orthorhombic GaInPSb in Pmm2 by DFT (PBEsol) → heat of formation -0.12 eV/atom
monoclinic ScAlN2 in C2/m by PET-OMat-S+D3(BJ) (machine-learned potential) → heat of formation -1.69 eV/atom
monoclinic Ge2COS in Cc by DFT (PBEsol) (remark: doubtful: it includes the strain energy of another functional's geometry) → heat of formation -0.16 eV/atom
rhombohedral Cu2Cl3 in R-3c by SevenNet-l3i5 (machine-learned potential) → heat of formation -0.48 eV/atom
tetragonal SnGeS4 in I-4 by DFT-LDA (remark: doubtful: it relaxed to a cell whose proportions differ from the given one's by over 8%) → heat of formation -0.39 eV/atom
trigonal MgCdZnO3 in P3m1 by DFT (PBE) → heat of formation -1.63 eV/atom
ScCu2AlO4 in C2/m by DFT (r2SCAN) (remark: doubtful: it includes the strain energy of another functional's geometry) → heat of formation -2.42 eV/atom
ScTaO4 in P-4m2 by SevenNet-l3i5 (machine-learned potential) → heat of formation -3.02 eV/atom
ZnSnO3 in Ibam by MACE-MPA-0 (machine-learned potential) → heat of formation -1.49 eV/atom
Ru4GeSi3 in R3 by DFT (PBE) → heat of formation -0.53 eV/atom
orthorhombic Eu2Pd7P4 in Pmn21 by PBE+U → heat of formation -0.78 eV/atom
orthorhombic HfZrSi2O8 in C222 by DFT (PBEsol) → heat of formation -2.99 eV/atom
tetragonal YScBN3 in I4mm by DFT-LDA → heat of formation -1.07 eV/atom
tetragonal Cd7Si in P4/mmm by MACE-MPA-0 (machine-learned potential) → heat of formation 0.14 eV/atom
monoclinic HfZrCN in P21/m by DFT (PBEsol) → heat of formation -1.53 eV/atom
trigonal LaAsIn2O6 in P-3m1 by MACE-MPA-0+D3(BJ) (machine-learned potential) → heat of formation -1.95 eV/atom
monoclinic PbCoTaO5 in C2/c by PBE+U → heat of formation -2.25 eV/atom
orthorhombic Ni3Cu3Sn2 in Pmm2 by DFT (PBE) (remark: doubtful: it includes the strain energy of another functional's geometry) → heat of formation -0.01 eV/atom
Zn2GeSiN4 in Pc by vdW-DF (remark: doubtful: it includes the strain energy of another functional's geometry) → heat of formation -0.57 eV/atom
rhombohedral Hg2SbCl in R3m by MACE-MPA-0 (machine-learned potential) → heat of formation -0.21 eV/atom
LiAgCO3 in P21/c, P21 order with 83% unlike pairs by PBE+D3 (remark: doubtful: it includes the strain energy of another functional's geometry) → heat of formation -1.33 eV/atom
hexagonal BaHfIr6Si4 in P6/mmm by DFT-LDA (remark: doubtful: it includes the strain energy of another functional's geometry) → heat of formation -0.64 eV/atom
CsCl-type LiAu by DFT (PBEsol) → heat of formation -0.51 eV/atom
Nb3MoS8 in R3m by PBE+D3(BJ) → heat of formation -1.14 eV/atom
orthorhombic NiCuB in Fdd2 by DFT (PBE) → heat of formation -0.03 eV/atom
monoclinic HfTaTiSi6 in P2 by PW91 (remark: doubtful: it includes the strain energy of another functional's geometry) → heat of formation -0.48 eV/atom
orthorhombic Cd2MgZnS4 in P2221 by PBE+D3 → heat of formation -0.97 eV/atom
orthorhombic InAuO in Cmme by MS2 (remark: doubtful: it includes the strain energy of another functional's geometry) → heat of formation -0.26 eV/atom
Sn4C3Ge in Amm2 by r²SCAN+rVV10 (remark: doubtful: it includes the strain energy of another functional's geometry) → heat of formation 0.75 eV/atom
rhombohedral Hf6TaC4N3 in R3m by DFT (PBEsol) → heat of formation -1.33 eV/atom
tetragonal TaMo2 in I4/mmm by PET-OMat-S (machine-learned potential) → heat of formation -0.16 eV/atom
rhombohedral Al3Ga3WO12 in R3 by optB86b-vdW → heat of formation -2.50 eV/atom